Simulation summary

Within HSE06, beta-WB (Cmcm) is found to have a calculated E_gap of 0.0 eV. Experiment gives WB (Cmcm) a band gap of 0 eV (β, orthorhombic Bf CrB-type, metallic, no gap). monoclinic NaIn2I2Cl (C2/c, #15) was studied in r2SCAN, where its calculated E_gap equals 1.8 eV.